## Cu3Au-type HfIr3 (100) on top of inverse perovskite Ti3InN (100)
r²SCAN+rVV10 results
interface separation energy: 5.38 J/m²
smallest cross-interface atomic separation: 2.17 Å
contact potential: 1.47 eV